Calculated properties

- amorphous oxide with a metal composition of In:Ga:Zn = 1:3:6, Zn atom (bonded to 4 O; 2.91 Å from the defect) at an O vacancy holding one H (charge +1; as H on metal; the missing O was bonded to 1 Ga and 3 Zn; nearest metals Zn at 1.8 Å, Zn at 1.8 Å, Zn at 2.7 Å, Zn at 2.9 Å and Ga at 2.9 Å): r²SCAN (remark: not checked against measurements; a learned potential made the glass; includes a lasting rearrangement of the glass; without the cell's charged background, about 0.2 eV higher per unit of positive charge; with the core hole its sign may differ) initial-state Zn 1s binding energy relative to the average for zinc in the defect-free film -0.29 eV, Zn 1s BE shift (initial state only, same atom, defective minus pristine) 0.01 eV
- amorphous indium-zinc oxide (1:5 In:Zn), Zn atom (bonded to 5 O; to 4 O without the defect; 3.83 Å from the defect) at an O vacancy (charge +2; the missing O was bonded to 2 In and 2 Zn; nearest metals Zn at 2.3 Å, Zn at 2.4 Å, In at 2.4 Å, In at 2.7 Å and Zn at 2.9 Å): r²SCAN (remark: not checked against measurements; a learned potential made the glass; without the cell's charged background, about 0.2 eV higher per unit of positive charge; with the core hole its sign may differ) initial-state Zn 1s binding energy relative to the average for zinc in the defect-free film -0.11 eV, Zn 1s BE shift (initial state only, same atom, defective minus pristine) -0.21 eV
- amorphous gallium-zinc oxide (1:5 Ga:Zn), Zn atom (bonded to 3 O; to 4 O without the defect; 1.80 Å from the defect) at an O vacancy (charge +2; the missing O was bonded to 1 Ga and 2 Zn; nearest metals Zn at 1.8 Å, Zn at 1.8 Å, Ga at 2.9 Å, Zn at 3.1 Å and Zn at 3.5 Å): r²SCAN (remark: not checked against measurements; a learned potential made the glass; without the cell's charged background, about 0.2 eV higher per unit of positive charge; with the core hole its sign may differ) initial-state Zn 1s binding energy relative to the average for zinc in the defect-free film 0.86 eV, Zn 1s BE shift (initial state only, same atom, defective minus pristine) 0.40 eV
- amorphous indium-zinc oxide (1:3 In:Zn), Zn atom (bonded to 4 O; 3.89 Å from the defect) at an O vacancy (charge 0; the missing O was bonded to 3 In and 1 Zn; nearest metals In at 1.8 Å, In at 2.0 Å, Zn at 2.5 Å, In at 2.7 Å and In at 3.5 Å): r²SCAN (remark: not checked against measurements; a learned potential made the glass; it may ionize in a larger cell; with the core hole its sign may differ) initial-state Zn 1s binding energy relative to the average for zinc in the defect-free film 0.19 eV, Zn 1s BE shift (initial state only, same atom, defective minus pristine) 0.31 eV
- amorphous gallium-zinc oxide (1:1 Ga:Zn), Zn atom (bonded to 5 O; to 4 O without the defect; 2.64 Å from the defect) at interstitial H (charge -1; as a hydroxyl; nearest metals Zn at 2.4 Å, Ga at 2.4 Å, Zn at 2.4 Å, Zn at 2.6 Å and Ga at 3.2 Å): r²SCAN (remark: not checked against measurements; a learned potential made the glass; metals trap two of the electrons; includes a lasting rearrangement of the glass; without the cell's charged background, about 0.2 eV higher per unit of positive charge; with the core hole its sign may differ) initial-state Zn 1s binding energy relative to the average for zinc in the defect-free film -0.40 eV, Zn 1s BE shift (initial state only, same atom, defective minus pristine) -0.40 eV
- amorphous indium-zinc oxide (2:1 In:Zn), Zn atom (neighbours O at 1.92, 1.94 and 2.02 Å; H at 1.62 Å; nearest metal Zn at 2.61 Å; 1.62 Å from the defect) at interstitial H (charge -1; as H on metal; nearest metals Zn at 1.6 Å, Zn at 1.7 Å, In at 2.9 Å, In at 3.3 Å and Zn at 3.6 Å): r²SCAN (remark: not checked against measurements; a learned potential made the glass; usually not the lowest form at this charge; includes a lasting rearrangement of the glass; without the cell's charged background, about 0.2 eV higher per unit of positive charge; with the core hole its sign may differ) initial-state Zn 1s binding energy relative to the average for zinc in the defect-free film 0.68 eV, Zn 1s BE shift (initial state only, same atom, defective minus pristine) 0.57 eV
- amorphous Ga-Zn oxide (Ga:Zn = 1:2), Zn atom (bonded to 4 O; 3.87 Å from the defect) at interstitial H (charge +1; as a hydroxyl; nearest metals Zn at 2.4 Å, Zn at 2.5 Å, Ga at 2.6 Å, Zn at 2.7 Å and Ga at 3.4 Å): r²SCAN (remark: not checked against measurements; a learned potential made the glass; includes a lasting rearrangement of the glass; without the cell's charged background, about 0.2 eV higher per unit of positive charge; with the core hole its sign may differ) initial-state Zn 1s binding energy relative to the average for zinc in the defect-free film 0.28 eV, Zn 1s BE shift (initial state only, same atom, defective minus pristine) -0.06 eV
- a-InGaZnO4 obtained at a quenching rate of 270 K ps⁻¹, Zn atom (bonded to 4 O; to 5 O without the defect; 2.36 Å from the defect) at an O vacancy with one H 3.5 Å away (charge -1; as H on metal; the missing O was bonded to 1 In and 3 Zn; the metals nearest to the vacant site are In at 1.6 Å, In at 1.8 Å, Zn at 2.0 Å, Zn at 3.6 Å and In at 3.9 Å): r²SCAN (remark: not checked against measurements; a learned potential made the glass; metals trap two of the electrons, and in HSE06 such forms are almost never as stable as charge +1; includes a lasting rearrangement of the glass; without the cell's charged background, about 0.2 eV higher per unit of positive charge; with the core hole its sign may differ) initial-state Zn 1s binding energy relative to the average for zinc in the defect-free film 0.29 eV, Zn 1s BE shift (initial state only, same atom, defective minus pristine) 0.67 eV
- amorphous oxide with a metal composition of In:Ga:Zn = 5:1:6, Zn atom (bonded to 5 O; 2.47 Å from the defect) at interstitial H (charge +1; as a hydroxyl; nearest metals Zn at 2.5 Å, Zn at 2.5 Å, Zn at 2.5 Å, Zn at 2.6 Å and Zn at 2.8 Å): r²SCAN (remark: not checked against measurements; a learned potential made the glass; includes a lasting rearrangement of the glass; without the cell's charged background, about 0.2 eV higher per unit of positive charge; with the core hole its sign may differ) initial-state Zn 1s binding energy relative to the average for zinc in the defect-free film 0.10 eV, Zn 1s BE shift (initial state only, same atom, defective minus pristine) 0.13 eV
- amorphous oxide with a metal composition of In:Ga:Zn = 1:3:2, Zn atom (bonded to 4 O; 3.34 Å from the defect) at an O vacancy (charge 0; the missing O was bonded to 2 In and 1 Ga; nearest metals In at 1.3 Å, In at 1.8 Å, Ga at 2.9 Å, Zn at 3.3 Å and Zn at 3.5 Å): r²SCAN (remark: not checked against measurements; a learned potential made the glass; with the core hole its sign may differ) initial-state Zn 1s binding energy relative to the average for zinc in the defect-free film -0.27 eV, Zn 1s BE shift (initial state only, same atom, defective minus pristine) -0.24 eV
- amorphous oxide with a metal composition of In:Ga:Zn = 3:2:1, Zn atom (bonded to 5 O; 3.83 Å from the defect) at an O vacancy holding two H (charge 0; as two H on metals; the missing O was bonded to 2 In, 1 Ga and 1 Zn; nearest metals Zn at 1.7 Å, Ga at 2.0 Å, In at 2.8 Å, In at 2.8 Å and In at 3.2 Å): r²SCAN (remark: not checked against measurements; a learned potential made the glass; includes a lasting rearrangement of the glass; with the core hole its sign may differ) initial-state Zn 1s binding energy relative to the average for zinc in the defect-free film -0.49 eV, Zn 1s BE shift (initial state only, same atom, defective minus pristine) -0.15 eV
- amorphous indium-zinc oxide (1:2 In:Zn), Zn atom (bonded to 4 O; 3.80 Å from the defect) at interstitial H (charge -1; as H on metal; nearest metals Zn at 1.6 Å, Zn at 1.9 Å, In at 2.2 Å, Zn at 3.0 Å and In at 3.4 Å): r²SCAN (remark: not checked against measurements; a learned potential made the glass; usually not the lowest form at this charge; without the cell's charged background, about 0.2 eV higher per unit of positive charge; with the core hole its sign may differ) initial-state Zn 1s binding energy relative to the average for zinc in the defect-free film 0.57 eV, Zn 1s BE shift (initial state only, same atom, defective minus pristine) -0.06 eV
- amorphous oxide with a metal composition of In:Ga:Zn = 3:1:1, Zn atom (bonded to 4 O; 2.15 Å from the defect) at an O vacancy (charge +2; the missing O was bonded to 2 In and 2 Zn; nearest metals Zn at 2.1 Å, In at 2.2 Å, In at 2.4 Å, Zn at 3.1 Å and In at 3.8 Å): r²SCAN (remark: not checked against measurements; a learned potential made the glass; without the cell's charged background, about 0.2 eV higher per unit of positive charge; with the core hole its sign may differ) initial-state Zn 1s binding energy relative to the average for zinc in the defect-free film 0.26 eV, Zn 1s BE shift (initial state only, same atom, defective minus pristine) -0.07 eV
- amorphous indium-zinc oxide (1:1 In:Zn), Zn atom (bonded to 4 O; 3.18 Å from the defect) at an O vacancy (charge +2; the missing O was bonded to 4 In; nearest metals In at 2.2 Å, In at 2.3 Å, In at 2.4 Å, In at 2.8 Å and Zn at 3.2 Å): r²SCAN (remark: not checked against measurements; a learned potential made the glass; without the cell's charged background, about 0.2 eV higher per unit of positive charge; with the core hole its sign may differ) initial-state Zn 1s binding energy relative to the average for zinc in the defect-free film -0.32 eV, Zn 1s BE shift (initial state only, same atom, defective minus pristine) 0.03 eV
- amorphous oxide with a metal composition of In:Ga:Zn = 2:1:1, Zn atom (bonded to 4 O; to 5 O without the defect; 2.63 Å from the defect) at an O vacancy with one H 2.3 Å away (charge -1; as H on metal; the missing O was bonded to 1 In, 1 Ga and 1 Zn; the metals nearest to the vacant site are Ga at 1.6 Å, In at 1.8 Å, Zn at 2.6 Å, Zn at 2.9 Å and Ga at 3.4 Å): r²SCAN (remark: not checked against measurements; a learned potential made the glass; metals trap two of the electrons, and in HSE06 such forms are almost never as stable as charge +1; without the cell's charged background, about 0.2 eV higher per unit of positive charge; with the core hole its sign may differ) initial-state Zn 1s binding energy relative to the average for zinc in the defect-free film 0.12 eV, Zn 1s BE shift (initial state only, same atom, defective minus pristine) 0.40 eV
- amorphous oxide with a metal composition of In:Ga:Zn = 2:1:3, Zn atom (bonded to 3 O; to 4 O without the defect; 2.60 Å from the defect) at interstitial H (charge +1; as a hydroxyl; nearest metals In at 2.5 Å, Zn at 2.6 Å, In at 2.6 Å, Zn at 2.7 Å and Zn at 2.8 Å): r²SCAN (remark: not checked against measurements; a learned potential made the glass; without the cell's charged background, about 0.2 eV higher per unit of positive charge; with the core hole its sign may differ) initial-state Zn 1s binding energy relative to the average for zinc in the defect-free film 0.73 eV, Zn 1s BE shift (initial state only, same atom, defective minus pristine) 0.26 eV
- amorphous oxide with a metal composition of In:Ga:Zn = 2:3:1, Zn atom (bonded to 4 O; 3.35 Å from the defect) at an O vacancy with one H 5.5 Å away (charge +1; as H on metal; the missing O was bonded to 1 In and 2 Ga; the metals nearest to the vacant site are Ga at 1.8 Å, Ga at 2.1 Å, In at 2.3 Å, Ga at 2.8 Å and Ga at 3.3 Å): r²SCAN (remark: not checked against measurements; a learned potential made the glass; without the cell's charged background, about 0.2 eV higher per unit of positive charge; with the core hole its sign may differ) initial-state Zn 1s binding energy relative to the average for zinc in the defect-free film -0.09 eV, Zn 1s BE shift (initial state only, same atom, defective minus pristine) -0.08 eV
- amorphous oxide with a metal composition of In:Ga:Zn = 1:1:4, Zn atom (bonded to 4 O; 3.07 Å from the defect) at interstitial H (charge -1; as H on metal; nearest metals Zn at 1.6 Å, Ga at 2.2 Å, Ga at 2.6 Å, Ga at 3.0 Å and Zn at 3.1 Å): r²SCAN (remark: not checked against measurements; a learned potential made the glass; usually not the lowest form at this charge; includes a lasting rearrangement of the glass; without the cell's charged background, about 0.2 eV higher per unit of positive charge; with the core hole its sign may differ) initial-state Zn 1s binding energy relative to the average for zinc in the defect-free film -0.10 eV, Zn 1s BE shift (initial state only, same atom, defective minus pristine) -0.25 eV
- amorphous gallium-zinc oxide (2:1 Ga:Zn), Zn atom (bonded to 4 O; 3.76 Å from the defect) at interstitial H (charge +1; as a hydroxyl; nearest metals Ga at 2.3 Å, Zn at 2.6 Å, Zn at 2.6 Å, Ga at 3.1 Å and Zn at 3.1 Å): r²SCAN (remark: not checked against measurements; a learned potential made the glass; without the cell's charged background, about 0.2 eV higher per unit of positive charge; with the core hole its sign may differ) initial-state Zn 1s binding energy relative to the average for zinc in the defect-free film -0.05 eV, Zn 1s BE shift (initial state only, same atom, defective minus pristine) 0.02 eV
- amorphous oxide with a metal composition of In:Ga:Zn = 5:1:3, Zn atom (bonded to 5 O; 2.85 Å from the defect) at interstitial H (charge -1; as a hydroxyl; nearest metals Zn at 2.5 Å, Zn at 2.8 Å, In at 2.8 Å, In at 2.8 Å and Zn at 2.8 Å): r²SCAN (remark: not checked against measurements; a learned potential made the glass; it may ionize in a larger cell; metals trap two of the electrons, and in HSE06 such forms are almost never as stable as charge +1; includes a lasting rearrangement of the glass; without the cell's charged background, about 0.2 eV higher per unit of positive charge; with the core hole its sign may differ) initial-state Zn 1s binding energy relative to the average for zinc in the defect-free film -0.37 eV, Zn 1s BE shift (initial state only, same atom, defective minus pristine) 0.05 eV
- amorphous oxide with a metal composition of In:Ga:Zn = 2:1:2, Zn atom (neighbours O at 1.91, 1.93 and 2.05 Å; H at 1.70 Å; nearest metal Zn at 2.52 Å; 1.7 Å from the defect) at an O vacancy holding one H (charge +1; as H on metal; the missing O was bonded to 1 In and 3 Zn; nearest metals Zn at 1.9 Å, Zn at 2.3 Å, Zn at 2.5 Å, In at 2.8 Å and Zn at 3.8 Å): r²SCAN (remark: not checked against measurements; a learned potential made the glass; without the cell's charged background, about 0.2 eV higher per unit of positive charge; with the core hole its sign may differ) initial-state Zn 1s binding energy relative to the average for zinc in the defect-free film 0.72 eV, Zn 1s BE shift (initial state only, same atom, defective minus pristine) 0.74 eV
- amorphous In-Ga-Zn oxide (In:Ga:Zn = 1:2:1), Zn atom (neighbours O at 2.03, 2.10, 2.11 and 2.13 Å; H at 1.61 Å; nearest metal Zn at 3.09 Å; 1.61 Å from the defect) at an O vacancy holding one H (charge -1; as H on metal; the missing O was bonded to 2 Ga and 1 Zn; nearest metals Ga at 1.4 Å, Ga at 2.1 Å, Zn at 2.6 Å, Ga at 2.9 Å and Ga at 3.1 Å): r²SCAN (remark: not checked against measurements; a learned potential made the glass; it may ionize in a larger cell; metals trap two of the electrons, and in HSE06 such forms are almost never as stable as charge +1; without the cell's charged background, about 0.2 eV higher per unit of positive charge; with the core hole its sign may differ) initial-state Zn 1s binding energy relative to the average for zinc in the defect-free film -0.20 eV, Zn 1s BE shift (initial state only, same atom, defective minus pristine) -0.22 eV
- amorphous Ga-Zn oxide (Ga:Zn = 5:1), Zn atom (bonded to 4 O; 3.71 Å from the defect) at an O vacancy (charge +2; the missing O was bonded to 3 Ga; nearest metals Ga at 1.5 Å, Ga at 2.0 Å, Ga at 2.8 Å, Ga at 3.0 Å and Ga at 3.4 Å): r²SCAN (remark: not checked against measurements; a learned potential made the glass; without the cell's charged background, about 0.2 eV higher per unit of positive charge; with the core hole its sign may differ) initial-state Zn 1s binding energy relative to the average for zinc in the defect-free film 0.08 eV, Zn 1s BE shift (initial state only, same atom, defective minus pristine) -0.31 eV
- amorphous oxide with a metal composition of In:Ga:Zn = 4:1:1, Zn atom (bonded to 4 O; 2.43 Å from the defect) at interstitial H (charge +1; as a hydroxyl; nearest metals Zn at 2.4 Å, Ga at 2.5 Å, In at 2.6 Å, In at 2.8 Å and In at 2.9 Å): r²SCAN (remark: not checked against measurements; a learned potential made the glass; without the cell's charged background, about 0.2 eV higher per unit of positive charge; with the core hole its sign may differ) initial-state Zn 1s binding energy relative to the average for zinc in the defect-free film 0.22 eV, Zn 1s BE shift (initial state only, same atom, defective minus pristine) 0.27 eV